Calculated properties

Crystal, Symmetry, Case, Functional, Average volume per atom [Å3/atom]
MgPb₃Se₂Te₂, "R3m, No. 160", -3% (101̄0) biaxial strain, GFN1-xTB (tight binding), 25.7